Simulation summary

r2SCAN predicts that zirconium magnesium molybdate (space group Pna2<sub>1</sub>) has a G of 24 GPa and a modulus of elasticity of 57 GPa.
r2SCAN predicts that Pt2MnAl (space group I4/mmm) has a volume of 15 Å³/atom.
r2SCAN predicts that UFeRh<sub>2</sub> (space group Fm-3m) has an E<sub>form</sub> of -0.3 eV/atom.
r2SCAN+rVV10 gives MgGa<sub>2</sub>SiAs<sub>4</sub> (space group I-42m) a K<sub>0</sub> of 71 GPa.
r2SCAN+rVV10 gives MgInBr3 (space group Pnma) a magnetization M of 0.0 Bohr magnetons per atom.
r2SCAN predicts that the (011) surface of LiPd3Si2 (space group Imm2) has a surface formation energy of 1.2 J m-2.
r2SCAN predicts that MgGeTeO6 (space group P312) has a magnetization M of 0.0 Bohr magnetons per atom.
r2SCAN predicts that the Lu<sub>7</sub>Bi<sub>8</sub>RhO<sub>32</sub>(21-1) surface (space group C2) (remark: may be polar) has a surface formation energy of 1.0 J m-2.
r2SCAN gives the C14 Laves phase Mg<sub>2</sub>Cu<sub>3</sub>Si(10-12) surface a ΔE<sub>ads</sub> of undissociated NH<sub>3</sub> at the r²SCAN level of -1.06 eV.
r2SCAN+rVV10 predicts that magnesium indium sulfide (space group C2/m) has a computed minimum vertical gap between the valence and conduction bands of 1.83 eV.
r2SCAN, against HSE06's band edges predicts that the Na<sub>i</sub> defect in K2NiF4-type dicalcium silicate (space group I4/mmm) has a donor ionisation energy (E<sub>C</sub> − E<sub>D</sub>) of 0.32 eV and a depth ΔE of the deepest defect level from the closer of E<sub>c</sub> and E<sub>v</sub> of 0.32 eV.
r2SCAN gives Pb<sub>2</sub>HgO<sub>2</sub>I<sub>2</sub> (space group C2/m) a r2SCAN-calculated ε<sub>inf</sub> of 6.45.
r2SCAN gives In in dilute solid solution in ScZr<sub>3</sub>N (space group Pm-3m) a ΔH<sub>sol</sub>(In on Sc site) of -1.27 eV, a ΔH<sub>sol</sub>(In on Sc site) at saturation of 0.34 eV and a relaxation volume of In on the Sc site of -2.0 Å3.
r2SCAN predicts that the Vac<sub>La</sub><sup>×</sup> defect in lanthanum copper oxyselenide (space group P4/nmm) (La-rich chemical potentials) has a defect formation energy of 8.4 eV.
r2SCAN+D4 predicts that Cd5OS4 (space group I-4) has a volume of 23 Å³/atom.
r2SCAN gives the MgCd<sub>7</sub>In<sub>16</sub>Br<sub>32</sub>(021) surface (space group C2/m) a surface formation energy of 0.1 J m-2.
HSE06 gives Pb<sub>16</sub>Zn<sub>4</sub>Ti<sub>3</sub>SnNb<sub>8</sub>O<sub>48</sub> (space group Cm) a computed electronic band gap of 2.9 eV.
r2SCAN predicts that GeSi7O16 (space group P3121) has a G of 41 GPa and a modulus of elasticity of 92 GPa.
HSE06 gives insoluble anhydrite (calcium sulfate) a computed minimum vertical gap between the valence and conduction bands of 8.70 eV.
r2SCAN gives the Hf<sub>6</sub>CN(11-22) surface (space group P-31c) a WF of 4.0 eV.
r2SCAN+rVV10 gives LuTc<sub>2</sub> (space group P6<sub>3</sub>/mmc) an elongation ratio of the Wulff shape of 1.02, an equilibrium morphology flatness of 1, a Wulff area ratio A<sub>hkl</sub>/A<sub>total</sub> for the dominant form of 33 %, a Wulff-averaged surface energy of 2.51 J m-2, a formation energy of a 5 nm nanoparticle of 0.057 eV/atom and a sphericity of the Wulff shape of 0.97.
r2SCAN+rVV10 gives SrRuSi2 (space group P21/m) a density of 5.32 g/cm^3, a formation energy with respect to competing phases of 12 meV atom⁻¹, an atomisation energy per atom of 5.20 eV/atom and a DOS(E<sub>F</sub>) of 0.38 per eV per atom.
r2SCAN predicts that CsSbO<sub>2</sub> (space group C2/c) has a shallow-donor binding energy in the hydrogenic effective-mass approximation of 288.9 meV, an effective Bohr radius of a hydrogenic donor of 3.29 Å and a static dielectric constant for point-charge screening of 8.8.
HSE06 predicts that AgBi3S5 (space group C2/m) has a magnetization M of 0.0 Bohr magnetons per atom.
r2SCAN+rVV10 predicts that K<sub>5</sub>Br<sub>4</sub>Cl (space group R-3m) has a G of 10 GPa and a modulus of elasticity of 24 GPa.
LDA predicts that TaV<sub>2</sub>C (space group Cmcm) (compare: mixture) has a V<sub>0</sub> (LDA) of 11.30 Å³/atom and a formation energy in the local density approximation of -0.436 eV/atom.
r2SCAN predicts that LaAlGe (space group I41md) has a K<sub>0</sub> of 76 GPa.
r2SCAN gives Ni2PtB (space group Cmcm) an E<sub>form</sub> of -0.2 eV/atom.
LDA predicts that VMo<sub>5</sub> (space group Cmmm) has a density of 10.03 g/cm^3, a formation energy with respect to competing phases of -2 meV atom⁻¹ and a DOS(E<sub>F</sub>) of 0.51 per eV per atom.
r2SCAN predicts that the C<sub>6</sub>H<sub>5</sub>N<sub>3</sub>(101) surface (space group P2<sub>1</sub>/m) has a surface formation energy of 0.0 J m-2.
HSE06 with spin-orbit coupling where it matters, at 300 K predicts that YGaN<sub>2</sub> (space group Pmc2<sub>1</sub>) has a m*<sub>DOS</sub>,e (HSE06) of 0.28 m_0.
r2SCAN predicts that V<sub>4</sub>InGaC<sub>2</sub> (space group P-6m2) has a magnetization M of 0.0 Bohr magnetons per atom.